DFT results

Crystal	System	Theory	Remark	Molecular adsorption energy (negative if bound) [eV]
amorphous SiO2 with 4.1 OH per nm²	dicarbonyl(methylcyclopentadienyl)(nitrosyl)molybdenum adsorbed on a full inhibitor layer of (dimethylamino)trimethylsilane (bound by SiMe3(NMe2) + H* → SiC3H9* + C2H7N; 2.8 per nm²), 1.45 nm² cell	rev-vdW-DF2//r2SCAN+rVV10	not checked against measurements; one patch of a glass that a learned potential made; the slab has a lower form	-0.50
clean Cu(111) surface	dicarbonyl(cyclopentadienyl)cobalt adsorbed, supercell area of 0.88 nm²	RPBE//r2SCAN+rVV10	not checked against measurements; a structure isn't fully relaxed	0.67
bare TiN(100) surface	dicobalt hexacarbonyl tert-butylacetylene adsorbed on a full inhibitor layer of butanethiol (bound by BuSH → C4H9S* + ½ H2; 5.6 per nm²), supercell area of 1.78 nm²	optB88-vdW//r2SCAN+rVV10	not checked against measurements; its electronic state is in doubt; the reference layer relaxed to a lower form	-0.80
a-HfO$_2$ with an OH site density of 6.7 sites/nm²	MoO2Cl2 adsorbed on a full inhibitor layer of ethanol (bound by EtOH + OH* → C2H5O* + H2O; 5.9 per nm²), less one molecule per cell,, supercell area of 1.19 nm²	HSE06-D3(BJ)//r2SCAN+rVV10	not checked against measurements; one patch of a glass that a learned potential made	-1.34
clean Pt(111) surface	HfCl4 adsorbed on a full inhibitor layer of butylphosphonic acid (bound by BuPO3H2 → PC4H10O3* + ½ H2; 4.8 per nm²), less one molecule per cell,, supercell area of 1.67 nm²	optB88-vdW//r2SCAN+rVV10	not checked against measurements; includes a rearrangement of the surface; the reference layer relaxed to a lower form	-2.34
amorphous Ta2O5 with 4.7 OH per nm², carrying the product of O-H* + Ru(acac)2(CO)2 → O-Ru(acac)(CO)2* + Hacac	H2 adsorbed, 1.27 nm² cell	rev-vdW-DF2//r2SCAN+rVV10	not checked against measurements; one patch of a glass that a learned potential made; the precursor's own reaction is doubtful; the reference surface relaxed to a lower form; the slab has a lower form	-0.08
amorphous Si3N4 with 4.3 NH2 and 4.3 NH per nm²	H2O adsorbed on a full inhibitor layer of 2,2,6,6-tetramethyl-3,5-heptanedione (enol) (bound by Hthd + NH2* → C11H19O2* + NH3; 1.7 per nm²), 1.16 nm² cell	optB88-vdW//r2SCAN+rVV10	r2SCAN+rVV10 missed its lab check on layers' densities and losses; one patch of a glass that a learned potential made; the slab has a lower form	-0.35
clean W(110) surface	(cyclopentadienyl)tris(dimethylamido)hafnium adsorbed on a full inhibitor layer of 1-octanethiol (bound by OctSH → C8H17S* + ½ H2; 6.1 per nm²), supercell area of 1.48 nm²	rev-vdW-DF2//r2SCAN+rVV10	not checked against measurements	-0.44
Si$_{0.5}$Ge$_{0.5}$(100)-(2×1):Cl (1 Cl per dimer atom)	SiH3Cl adsorbed, supercell area of 1.22 nm²	rev-vdW-DF2//r2SCAN+rVV10	not checked against measurements; one random arrangement of the alloy	-0.19
clean tungsten-terminated WC(0001)	Mo(CO)6 adsorbed, supercell area of 0.88 nm²	RPBE//r2SCAN+rVV10	not checked against measurements	-1.72
hydroxylated rutile SnO$_2$(110) carrying 4.7 terminal OH per nm² and 4.7 bridging OH per nm²	bis(cyclopentadienyl)ruthenium adsorbed, supercell area of 1.29 nm²	r2SCAN+rVV10	not checked against measurements; an electron probably moves on adsorption; sensitive to the slab's thickness	-0.70
a-Al$_2$O$_3$ with an OH site density of 7.2 sites/nm²	MoCl5 adsorbed on a full inhibitor layer of trimethoxy(phenyl)silane (bound by SiPh(OMe)3 + H* → SiC8H11O2* + CH4O; 1.8 per nm²), supercell area of 1.11 nm²	r2SCAN+rVV10	not checked against measurements; one patch of a glass that a learned potential made; the slab has a lower form	-1.01
disordered RuO$_2$ on Ru(0001) with an OH density of 3.8 nm⁻² (ruthenium native-oxide model)	H2 adsorbed on a full inhibitor layer of acetic acid (bound by AcOH + OH* → C2H3O2* + H2O; 3.8 per nm²), supercell area of 1.57 nm²	r2SCAN+rVV10	this method missed its lab check on layers' densities and losses; one patch of a glass that a learned potential made	-0.20
clean Ir(111) surface	tricarbonyl(trimethylenemethane)ruthenium adsorbed on a full inhibitor layer of aniline (bound by aniline → aniline*; 1.3 per nm²), less one molecule per cell,, supercell area of 1.59 nm²	optB88-vdW//r2SCAN+rVV10	not checked against measurements	-2.69
Co(0001) at full monolayer H* coverage on fcc sites	MoF6 adsorbed, supercell area of 0.84 nm²	RPBE//r2SCAN+rVV10	not checked against measurements; crowded by its periodic images; the adsorbed molecule is an ion	0.01
hydroxylated wurtzite ZnO(0001) (5.6 bridging OH/nm²)	Mo(CO)6 adsorbed, supercell area of 1.08 nm²	optB88-vdW//r2SCAN+rVV10	not checked against measurements; the polar slab has an unscreened field	-0.57
clean Ru(0001) surface	tricarbonyl(trimethylenemethane)ruthenium adsorbed on a full inhibitor layer of butyltrihydroxysilane (bound by Si(nBu)(OH)3 → SiC4H11O3* + ½ H2; 5.1 per nm²), supercell area of 1.57 nm²	r2SCAN+rVV10	not checked against measurements	-0.42
clean Mo(110) surface	MoF6 adsorbed on a full inhibitor layer of trimethoxy(propyl)silane (bound by Si(nPr)(OMe)3 → SiC5H13O2* + CH2O* + ½ H2; 2.0 per nm²), supercell area of 1.54 nm²	r2SCAN+rVV10	not checked against measurements; it binds more strongly between the inhibitors; the adsorbed precursor is ionized, so this holds only at about one per cell	-2.12
amorphous MoO$_3$ with 4.1 × 10¹⁴ OH/cm² (model of Mo native oxide)	H2 adsorbed on a full inhibitor layer of acetic acid (bound by AcOH + OH* → C2H3O2* + H2O; 4.1 per nm²), supercell area of 1.46 nm²	HSE06-D3(BJ)//r2SCAN+rVV10	r2SCAN+rVV10 missed its lab check on layers' densities and losses; one patch of a glass that a learned potential made; the reference surface relaxed to a lower form	-0.08
bare β-Mo2N(001)	HfCl4 adsorbed, supercell area of 1.44 nm²	rev-vdW-DF2//r2SCAN+rVV10	not checked against measurements; its electronic state is in doubt; r2SCAN+rVV10's magnetism here may be an artefact; the slab has a lower form	-3.54
bare TiC(100) surface	tetrakis(ethylmethylamido)hafnium adsorbed, supercell area of 1.21 nm²	rev-vdW-DF2//r2SCAN+rVV10	not checked against measurements; crowded by its periodic images	-2.11
wurtzite CoO(0001) with 5.7 bridging OH per nm² (a model of cobalt's native oxide)	H2 adsorbed on a full inhibitor layer of ethanol (bound by EtOH + OH* → C2H5O* + H2O; 5.7 per nm²), 1.40 nm² cell	r2SCAN+rVV10	this method missed its lab check on layers' densities and losses; includes a rearrangement of the surface; the reference surface relaxed to a lower form	-0.04